We ran r2SCAN+rVV10 on orthorhombic LaRh (010) on cubic Ca3SnO (110) (remark: this method failed a lab check: work of separation) and found that its work of separation is 0.97 J/m^2.